Ni₂In₃ (space group P3̄m1), -1.6% uniaxial strain along [11-20] | LDA (VWN) | density of states within about 0.2 eV of the Fermi energy: 0.333 states/eV per atom
NaH2I (space group Pmmn) | DFT (PBEsol) | formation enthalpy: -0.7 eV per atom